Computed values

1. Eu2As2O7 in #1: r2SCAN net magnetization 0.98 T, DOS spin polarization at EF 100 %
2. Bi6GeTe10 in #166: r2SCAN+rVV10 Ge 4s orbital occupancy per atom 1.9, barycentre of the filled part of the Ge 4s band referenced to the valence band edge Ev -7.17 eV, Ge 4p orbital occupancy per atom 2.1, Bi 6s orbital occupancy per atom 2.0, barycentre of the filled part of the Bi 6s band referenced to the valence band edge Ev -10.90 eV, Bi 6p orbital occupancy per atom 2.6